According to r2SCAN meta-GGA, the (010) Ca7Pd2Au2 surface in Imm2, orthorhombic (15.2 Å thick layer) has a work function of 3.06 eV.
At the SG4 level, the (11-20) BaSr2Mg2In2 surface in R-3m, rhombohedral (5.2 Å thick layer) shows a work function of 2.64 eV.
At the optB88-vdW level, the (100) YIrPtSi2 surface in P4/nmm, tetragonal (10.2 Å thick layer) shows a work function of 4.62 eV.
At the DFT-LDA level, the (11-20) CoPt3Cu3 surface in R3m, rhombohedral (6.6 Å thick layer) shows a work function of 5.00 eV.
According to GGA-PBEsol, the (100) surface of RhAl8 in I4/mmm (12.6 Å film) has a work function of 4.01 eV.
At the r2SCAN meta-GGA level, the (10-10) La2Rh3Ge surface in P63/mmc, hexagonal (14.6 Å thick layer) shows a work function of 2.90 eV.
According to BLYP, the (010) Pt4NiGa surface in Cmmm, orthorhombic (11.1 Å thick layer) has a work function of 5.01 eV.
According to PBEsol+D3(BJ), the (100) Sr2Ga3 surface in Fdd2, orthorhombic (15.6 Å thick layer) has a work function of 2.59 eV.
At the GGA-PBEsol level, the (010) Y7Pd2Se2 surface in Imm2, orthorhombic (7.6 Å thick layer) shows a work function of 3.66 eV.
At the GGA-PBEsol level, the (001) LaIrAl2 surface in Cmcm, orthorhombic (7.3 Å thick layer) shows a work function of 3.79 eV.
At the r2SCAN meta-GGA level, the (010) PtSn4-type IrSn4 surface (17.2 Å thick layer) shows a work function of 4.46 eV.
At the BLYP level, the (110) Fe4RhPd4 surface in I4/mmm, tetragonal (11.2 Å thick layer) shows a work function of 3.88 eV.
At the r2SCAN meta-GGA level, the (001) CoCrP2 surface in P21/m, monoclinic (17.3 Å thick layer) (remark: doubtful: the cells may be in different spin or electronic states, so their differences needn't come from the stated change) shows a work function of 5.34 eV.
According to HSE12s, the (010) Sr2CaAu surface in Pnma, orthorhombic (10.3 Å thick layer) has a work function of 2.58 eV.
At the vdW-DF-C09 level, the (010) surface of La2ZnIrO6 in P21/c (11.5 Å film) shows a work function of 4.40 eV.
According to HSE06 hybrid DFT, the (100) Ni5Sn surface in Cmmm, orthorhombic (5.5 Å thick layer) (remark: doubtful) has a work function of 4.44 eV.